Calculated properties

crystal, symmetry, system, measured, method, remark, result
germanium(IV) selenide, No. 122, (001) in-plane biaxial strain of +0.8%, unstrained GeSe2 (P21/c): band gap 2.5 eV (crystalline), LAK, -, calculated smallest direct gap 2.323 eV
MgB2Te4, No. 87, -, -, SevenNet-l3i5 (machine-learned potential), -, volume 27.9 Å³ per atom
Al2ZrTaN4, P2/m, -, -, PBEsol, -, volume 9.8 Å³ per atom
HfSn3O8, P2, -, -, r2SCAN, -, volume 12.0 Å³ per atom
Cu2ZnSiS4, Pmn21, +1.5% uniaxial strain along [001], -, mBJ, -, median energy of the optical transitions 6.816 eV
zeta-V4C3, -, -, -, r2SCAN+SOC, -, volume 9.7 Å³ per atom
Y6In3O2, No. 139, (001) in-plane biaxial strain of +2.4%, -, r2SCAN, -, strain normal to the (001) plane -1.949 %
CaCuO2, P21/m, at 2 GPa, -, r2SCAN, -, lattice constant a 3.460 Å; lattice constant b 4.388 Å; lattice constant c 6.659 Å; density 4.633 g/cm³; mean distance to the nearest neighbour 1.949 Å; shortest distance from Cu to its first shell of neighbours 1.844 Å
MnRhCoAl, No. 216, -, -, r2SCAN, -, net magnetic moment 1.08 μB per atom
K2NaSbO4, No. 82, -, -, B1WC, -, calculated band gap 4.32 eV
VMnPd6, No. 123, -, -, OFR2, -, net magnetic moment 0.61 μB per atom
Ba2Pt6Si, No. 12, constrained to the Ca2Pt6Si lattice, -, HSE06, -, calculated band gap 0.00 eV
Co3AgNi4, P4/mmm, on the lattice of Co3CuNi4, -, r2SCAN, -, mean distance to the nearest neighbour 2.414 Å; mean distance from the Ag site to its 12 nearest neighbours 2.601 Å
caesium cyanide, No. 59, -, -, vdW-DF3-opt1, -, calculated band gap 4.64 eV
zincblende strontium monoxide, No. 216, -, "SrO (rock-salt, Fm-3m): band gap 5.9 eV", PBEsol, doubtful: two programs disagree under PBEsol, calculated band gap 2.44 eV
Pd6Ni, No. 12, -, -, HSE06, -, net magnetic moment 0.48 μB per atom
Cd4Pd2GaAl, P-6m2, -1.2% biaxial strain in the (0001) plane, -, HSE06, -, calculated band gap 0.00 eV
Ca6CTeCl6, No. 123, -, -, LDA, -, volume 24.5 Å³ per atom
V4SeS3Te4, No. 8, -, -, rev-vdW-DF2, -, net magnetic moment 0.17 μB per atom
Y2PtZn, No. 123, -, -, r2SCAN+rVV10, -, calculated band gap 0.00 eV
Rb2MnFeC6N6, No. 225, -0.5% uniaxial deformation along [111], -, PET-OMat-S (machine-learned potential), -, volume 15.6 Å³ per atom
AgCu2AsSe4, I-42m, -, -, SG4, -, formation energy -0.07 eV per atom
SnSTe, P3m1, -, -, LDA (VWN), doubtful: it includes the strain energy of another functional's geometry, energy relative to the P2/m structure 40.94 meV/atom
FeCo2PdN, No. 123, -, -, PBEsol, -, volume 10.6 Å³ per atom
TaIrCu4, F-43m, -, -, optB88-vdW, -, Poisson's ratio (Hill average) 0.316; longitudinal speed of sound in a polycrystal 5.117 km/s; transverse speed of sound in a polycrystal 2.653 km/s; elastic Debye temperature 377.5 K
La2Ni4ZnAl3, P-4m2, -, -, MACE-MPA-0 (machine-learned potential), -, formation energy -0.48 eV per atom
VMo2, I4/mmm, -, -, r2SCAN, -, formation energy -0.13 eV per atom
CsAlAsH, No. 156, (0001) in-plane biaxial strain of +0.8%, -, TM, doubtful, mean electron effective mass 0.41 electron masses
Zr5Se6Te4, No. 164, (0001) in-plane biaxial strain of +1%, -, SCAN+rVV10, -, density of states within about 0.4 eV of the Fermi level 0.241 states/eV per atom
Be2Si2P3Sb, No. 5, -, -, r2SCAN, -, mean distance from the Sb site to its 4 nearest neighbours 2.459 Å
Sc8Ru2ZnHg, I4/mmm, -, -, PBEsol, doubtful, density of states within about 0.4 eV of the Fermi level 1.102 states/eV per atom
Hg2Zn5S7, No. 119, (001) in-plane biaxial strain of -1%, -, PBEsol, -, volume 20.7 Å³ per atom